{"formula": "Si", "case": "Ag_Si, total spin moment of 2 μB in the +1 charge state and 1 μB in the 0 charge state", "xc": "HISS", "remark": "the spin is unsure; such barriers missed their lab check, and real ones can be far lower", "electron capture barrier from Marcus theory (initial charge state +1) [eV]": 1.95, "nonradiative hole capture barrier in the Marcus approximation, charge state 0 before capture [eV]": 0.17}
{"formula": "monoclinic HfO2", "sg": "P21/c", "case": "C on O's site next to interstitial H, on the O site with 3 Hf neighbours at a mean 2.08 Å, net spin 0 μB at charge +3 and 1 μB at charge +2, in a metastable form at charge +2", "xc": "DD-r²SCAN", "remark": "it has rearranged away from the named sites; one charge is never the lowest (negative U); the carrier changes its orbital on the way; such barriers missed their lab check, and real ones can be far lower", "electron capture barrier from Marcus theory (initial charge state +3) [eV]": 0.03}
{"formula": "GaN", "case": "V_Ga–Sc_Ga complex, total spin moment of 3 μB in the 0 charge state and 2 μB in the -1 charge state", "xc": "HSE06", "remark": "the spin is unsure; other motions may carry the capture; the carrier moves to other atoms on the way, and a lower barrier may exist; such barriers missed their lab check, and real ones can be far lower", "electron capture barrier from Marcus theory (initial charge state 0) [eV]": 0.88}